Computed values

- IrPt4 (I4/m, #87), uniaxial strain ε = -1% along [110]: r²SCAN average volume per atom 15.0 Å^3/atom